Calculated properties

Calculations on a sheet of TiPtSe2Te2 with PBEsol yield a density of states within about 0.4 eV of the Fermi level of 0.412 states/eV per atom.

Calculations on neutral antisite Hf on the Ti sublattice (site 1 of 3) in monoclinic IrTi3Hf4Si8 (Pm) (supercell of 32 atoms) with PBEsol yield a density of states within about 0.4 eV of the Fermi level of 0.429 states/eV per atom.

With PBE, we obtain for a substitutional B impurity at the C site (next to 2 Nb and 4 Ta) in orthorhombic NbTaCN (Pmm2) (1 out of 8) a density of states within about 0.4 eV of the Fermi level of 0.567 states/eV per atom.

Calculations on orthorhombic AgCoGe2 (Pmc21) with LDA (VWN) yield a density of states within about 0.4 eV of the Fermi level of 0.456 states/eV per atom.

With vdW-DF-C09, we obtain for P substituting for Si (next to 2 C) in GeSi3C3Sn (Cm) (8.33% P) a density of states within about 0.4 eV of the Fermi level of 0.105 states/eV per atom.

With optB88-vdW, we obtain for Se substituting for S (next to 3 Re) in SnReS4 (P-6m2) (1 in 16) a density of states within about 0.4 eV of the Fermi level of 0.350 states/eV per atom.

With r2SCAN, we obtain for a substitutional Zr impurity at the Hf site in δ-hafnium nitride (3.7% Zr substitution) a density of states within about 0.4 eV of the Fermi level of 0.274 states/eV per atom.

With TPSS, we obtain for a substitutional N impurity at the B site in AlB2-type yttrium diboride (-1% biaxial strain in the (0001) plane, 1/16 doping) a density of states within about 0.4 eV of the Fermi level of 0.303 states/eV per atom.

Calculations on a neutral Zr vacancy in hexagonal ZrHfN2 (P-6m2) (supercell of 36 atoms) with PBEsol yield a density of states within about 0.4 eV of the Fermi level of 0.258 states/eV per atom.

Calculations on LiTi2O4 (I41/amd) with MS2 yield a density of states within about 0.4 eV of the Fermi level of 0.336 states/eV per atom.

Calculations on tetragonal Ga2InAsP2 (P4mm) with PBE yield a density of states within about 0.4 eV of the Fermi level of 0.369 states/eV per atom and an energy of mixing from In3AsP2 and Ga3AsP2 in the P4mm structure of 21.02 meV/atom.

With PBE, we obtain for monoclinic Cd8Rb2As3P3 (P2/m) (remark: doubtful) a density of states within about 0.4 eV of the Fermi level of 0.059 states/eV per atom.

Calculations on a substitutional Ta impurity at the Nb site in hexagonal niobium monosulfide (P-6m2) (25% Ta substitution) with SCAN yield a density of states within about 0.4 eV of the Fermi level of 0.568 states/eV per atom.

With revTPSS, we obtain for orthorhombic W2ThLaB8 (Amm2) a density of states within about 0.4 eV of the Fermi level of 0.238 states/eV per atom.

Calculations on cubic europium sulfide (Fm-3m) with PBE (remark: doubtful) yield a density of states within about 0.4 eV of the Fermi level of 0.292 states/eV per atom and a spin polarisation near the Fermi level of 80.50 %.

Calculations on Bi substituting for Sn (next to 4 Ge) in Sn2PbSiGe4 (Pm) (25% Bi) with r2SCAN+rVV10 yield a density of states within about 0.4 eV of the Fermi level of 0.256 states/eV per atom.